formula  case  functional  remark  result
decomposition of surface-bound Si3H8 to SiH3SiHSiH3* and H* on Ru/Si-terminated CsCl-type RuSi (110)  -  RPBE//rev-vdW-DF2  the surface itself rearranges; it probably has a faster way to split  transition-state energy referenced to the vapor-phase reactant -1.65 eV
a-InGaZnO4 (low density, 5.53 g/cc)  O atom (neighbours Ga at 1.83 Å (which has 3 O), In at 2.18 Å (5 O), In at 2.19 Å (5 O); 2.8 Å from the defect) at an O vacancy holding one H (charge 0; as H on metal; the missing O was bonded to 1 In and 2 Ga; nearest metals Ga at 1.6 Å, In at 2.1 Å, Ga at 2.4 Å, In at 3.5 Å and Zn at 3.5 Å)  DFT (r2SCAN)  not checked against measurements; a learned potential made the glass; this form is never the stable one in HSE06  isotropic hyperfine interaction constant of the ¹⁷O nucleus -82.0 MHz; ¹⁷O HFC tensor principal value of least magnitude -54.0 MHz; intermediate-magnitude ¹⁷O A-tensor principal component -54.0 MHz; largest-magnitude principal value of the ¹⁷O hyperfine tensor -139 MHz
the reaction Rh(cod)(Cp)* + H* → Rh(cod)* + CpH* on Rh(111) precovered with 5.1 H per nm²  1.57 nm² cell, cod: 1,5-cyclooctadiene  r2SCAN+rVV10//rev-vdW-DF2  the same calculation in rev-vdW-DF2 missed its lab check on clean surfaces' barriers; the path may rise further; a lower path may have been missed; only an estimate, as no saddle converged; the slab's lower magnetic state isn't used  activation energy relative to the separately adsorbed reactants 0.87 eV
aqueous cleavage of the Si-O bond of Si(OH)3-OSi(OH)3 (a cluster model of SiO2) by water (helped by acetic acid)  3 extra explicit H2O, [etchant] = 1 M, associative pathway  ωB97M-V/SMD//B3LYP-D4  this method missed its lab check; in ωB97M-V/SMD it lies below a neighboring minimum, so is no barrier from that side  G_rel of the 3rd TS (Si-O bond-breaking step, T = 25 °C, zero at isolated reactants) 67.0 kJ/mol
cubic zinc-blende GaN with 12.5% of the cations substituted by Ca and 12.5% by Ti  σ = 0, single SQS configuration, Ga36Ca6Ti6N48  DFT-PBEsol  not checked against measurements; sensitive to the k-mesh or electronic state  energy above the wurtzite phase 15.8 meV per formula unit
the aqueous oxidation of the Si-Ge bond of Si(OSiH3)2(GeH3)-GeH3 (a cluster model of SiGe under its native oxide) by H2O2  3 further explicit waters, etchant at 1 mol/L, multistep oxidation  PBE0-D3(BJ)/SMD//B3LYP-D4  this method missed its lab check; in ωB97M-V/SMD it lies below a neighboring minimum, so is no barrier from that side  relative Gibbs energy of TS1 (Si-O bond forming and H transfer, 25 °C, separated reactants taken as zero) 65.8 kJ/mol
elementary step SiClI3* → SiI3* + Cl* on the Si-terminated (011) surface of MnP-type RhSi (axes b < a < c)  -  harmonic transition-state theory on RPBE//rev-vdW-DF2  the path may rise further; only an estimate, as no saddle converged; a reactant or product has no intact minimum  log10 of the fraction of gas-phase collisions with the surface that lead to reaction at 300 °C -9.0
AlN(10-10) surface with one terminal Al-F bond per top-layer Al and one terminal N-H bond per top-layer N  etch step *AlF + HCl(g) → *AlF-Cl + H (on 1 N) (HCl splitting its H-Cl bond), lateral cell size: 0.93 nm²  r2SCAN+rVV10  not checked against measurements; a higher saddle may lie on the way  activation energy from the adsorbed state 2.13 eV; relative TS energy (separated reactants = 0) 1.68 eV; backward activation energy Ea,b 1.17 eV
(0001) face of ruthenium with one silicon atom incorporated substitutionally in its first atomic layer  -  BEEF-vdW on rescaled rev-vdW-DF2 geometries  the same calculation in rev-vdW-DF2 missed its lab check on pure metals  substitutional formation energy E_form (Si supplied by solid silicon, Ru removed to solid ruthenium) -1.52 eV; ΔE_seg (this site minus the equivalent site at 4.2 Å depth) -1.15 eV
gaseous GaH(OEt)  name: ethoxohydridogallium  binary-encounter-Bethe (BEB) theory on Hartree-Fock orbitals with an ωB97M-V threshold  not checked against measurements  maximum total ionisation cross section by electron impact 10.2 Å²; electron energy at which the ionization cross section peaks 79 eV
(0001)-oriented crystalline SiO2 (α-quartz) with 9.7 geminal surface hydroxyls per nm²  C atom (bonded to 3 H and Al; one of 3 alike) of intact adsorbed AlMe3, 0.70 nm⁻² coverage  PBEsol ΔSCF on r2SCAN+rVV10 geometries  not checked against measurements  chemical shift of the carbon 1s binding energy relative to carbon bound to 3 H and Al in vapour-phase trimethylaluminium -1.19 eV
the aqueous reaction HCl + Y(OH)2(OYF(OH)(H2O))(H2O) → YFCl(OH)(H2O) + Y(OH)3(H2O)  undissociated molecules at 1 mol/L in pure water, no explicit solvent  PBE0-D3(BJ)/SMD//B3LYP-D4  checked against only a few measurements  Gibbs free energy change for the reaction at 25 °C -34.1 kJ/mol